Compound & Space group & System & Method & Result \\
\hline
orthorhombic YSbO3 & Pnma & - & r2SCAN+rVV10 & mean refractive index change per unit pressure 6.11 10⁻³ per GPa; maximum stress-optic coefficient 2.51 per TPa; maximum acousto-optic figure of merit M2 for longitudinal waves 3.05 10⁻¹⁵ s³/kg; maximum Brillouin figure of merit n⁷p²/(ρv) 182 10⁻⁹ m² s/kg \\
ScTiH4 & P4/mmm & (101) surface & r2SCAN & E_vac − EF 3.3 eV \\